## O vacancy near the interface of a-Al2O3 on In2O3(001) in the bixbyite (Ia-3) structure, 2.4 Å into the bixbyite In2O3 from interface 1, total charge 0, reaction: the O vacancy + H2 → 2 H on its cations
HISS results
remark: one path at one site in one model; not checked against measurements
E_a,fwd: 0.40 eV